DFT results

We ran r2SCAN meta-GGA on an O atom (bonded to 1 In, 1 Ga and 2 Zn; 3.17 Å from the defect) at interstitial H (charge -1; as a hydroxyl; nearest metals Ga at 2.4 Å, Zn at 2.5 Å, Ga at 2.5 Å, Zn at 2.7 Å and Zn at 2.8 Å) in amorphous InGaZnO4 quenched at 3 K/ps (remark: such values missed their lab check; a learned potential made the glass; it may ionize in a larger cell; metals trap two of the electrons, and in HSE06 such forms are almost never as stable as charge +1; includes a lasting rearrangement of the glass) and found that its ¹⁷O quadrupole coupling constant (C_Q) is 1.79 MHz and its EFG asymmetry parameter η is 0.44.